Computed values

ScInO3 (R3c, no. 161) | OFR2 | average electron effective mass 0.39 mₑ
RbScS2 (R3m) | HSE06 | lattice constant a 3.838 Å | unit cell dimension c 22.95 Å | density 3.311 g/cm3 | mean nearest-neighbor separation 2.778 Å | average bond length from S to its 3 closest atoms 2.618 Å